Calculated properties

AgCu<sub>5</sub> (space group #155) / PBEsol (remark: without LO-TO splitting) / highest zone-center phonon 246 cm⁻¹
Mo<sub>2</sub>S<sub>2</sub>SeTe (space group #156), -3% biaxial strain in the (0001) plane, other dimensions held / GW (G0W0@PBE) / calculated band gap 1.1 eV
L12 Ni<sub>3</sub>In, +3% shear strain between [001] and [110] / HSE06 / magnetic moment 0.3 μB per atom
Mg2Cd3SeSTe3 (space group C222_1, orthorhombic) / TASK / hole mass (harmonic mean over directions) 0.521 m_e